{"formula": "Cr4CH2", "sg": "Pbam", "xc": "DFT-r2SCAN", "volume [Å3/atom]": 9}
{"formula": "Ti2(CN2)N2", "sg": "P-3m1", "xc": "r2SCAN+rVV10", "volume [Å3/atom]": 10}
{"formula": "CsMn2Sb2Tl", "sg": "P4mm", "xc": "r2SCAN+rVV10", "volume [Å3/atom]": 31}
{"formula": "CoNi5Al2", "sg": "Amm2", "xc": "DFT-r2SCAN", "volume [Å3/atom]": 11}
{"formula": "Ag3Br6Lu", "sg": "P2/m", "xc": "r2SCAN+rVV10", "volume [Å3/atom]": 28}
{"formula": "AgFe3S5", "sg": "P21", "xc": "DFT-r2SCAN", "volume [Å3/atom]": 21}
{"formula": "CrThS3", "sg": "Pnma", "xc": "r2SCAN+rVV10", "volume [Å3/atom]": 20}
{"formula": "MnPd8", "sg": "P-1", "xc": "DFT-r2SCAN", "volume [Å3/atom]": 15}
{"formula": "FeCoPd4Be6", "sg": "P4/mmm", "xc": "DFT-r2SCAN", "volume [Å3/atom]": 10}
{"formula": "SrGeRuO5", "sg": "C2/c", "xc": "DFT-r2SCAN", "volume [Å3/atom]": 13}
{"formula": "Zr2TiNbSb2", "sg": "Immm", "xc": "DFT-r2SCAN", "volume [Å3/atom]": 21}
{"formula": "Fe2Ni4O11", "sg": "R3m", "xc": "r2SCAN+U", "volume [Å3/atom]": 11}